formula & space group & case & functional & lattice constant a [Å] & lattice constant b [Å] & lattice constant c [Å] & density [g/cm³] & mean distance to the nearest neighbour [Å] & shortest distance from Ba to its first shell of neighbours [Å] \\
\hline
BaSrZr2O6 & Imm2 & -1.2% [001] uniaxial strain & PBE & 5.953 & 8.361 & 5.863 & 5.729 & 2.209 & 2.670 \\